First-principles data

Na₃Cl₂I (P3̄m1) by DFT-PBE -> mean electron effective mass 0.37 m_e